Calculated properties

MgV<sub>2</sub>TcO<sub>6</sub> in R3 by r2SCAN => cell volume per atom 10.2 Å^3/atom
Mn<sub>2</sub>FeSe<sub>3</sub> in P4/nmm by r2SCAN => cell volume per atom 20.2 Å^3/atom